{"compound": "wurtzite aluminum nitride", "system": "C atom occupying a N lattice site complexed with a H interstitial, charge -1, spin 1/2, about Cs symmetry, nucleus: Al with 1 H at 1.80 Å, 3 N at 1.92 Å and 1 C at 1.96 Å, 1.8 Å from the atom with the most spin", "method": "r2SCAN on HSE06 geometries", "remark": "this charge is never the stable one; the isotropic part lacks core polarization", "a_iso(²⁷Al) [MHz]": 13.2, "axial hyperfine coupling constant b of ²⁷Al with A∥ = a + 2b [MHz]": 2.88}
{"compound": "α-aluminium oxide", "space_group": "R-3c", "system": "C atom occupying an O lattice site complexed with a vacancy on the O sublattice, charge +1, spin 1/2, about C1 symmetry, nucleus: Al with 5 O at 1.84 to 2.06 Å and 1 C at 2.08 Å, 2.08 Å from the atom with the most spin", "method": "DFT-HSE06", "remark": "the isotropic part lacks core polarization", "a_iso(²⁷Al) [MHz]": 77.7, "axial hyperfine coupling constant b of ²⁷Al with A∥ = a + 2b [MHz]": 8.23}